Compound & Case & Method & Remark & C_Q(⁷³Ge) [MHz] & net spin within the atom's Voronoi cell [electrons] \\
\hline
quartz-type germanium oxide & Ti incorporated on the Ge sublattice, charge +1, spin 1/2, about C1 symmetry, nucleus: Ge with 4 O at 1.73 to 1.76 Å, 4.22 Å from the atom with the most spin & PBEsol on HSE06 geometries & a lower, rearranged state exists & -15.4 & -0.001 \\